one Zr atom on free-standing monolayer 1T-PtSe2 with two Se vacancies, one in each face and as close as they can be, at the transition state for passing through by r2SCAN+rVV10 -> deformation energy, E$_{def}$, of the 2D sheet 3.38 eV
one carbon atom on suspended monolayer 1H-MoS$_{2}$ with a single top-side sulfur vacancy, activated complex for permeation by r2SCAN+rVV10 (remark: bonds of the sheet break open; new bonds form within the sheet) -> membrane deformation energy 4.94 eV, total magnetic moment 0.00 μB
free-standing defect-free H-phase WSe$_{2}$ monolayer with one Ti adatom, at 4% biaxial tensile strain, at the energy maximum along the penetration reaction coordinate by r2SCAN+rVV10 -> deformation energy, E$_{def}$, of the 2D sheet 3.27 eV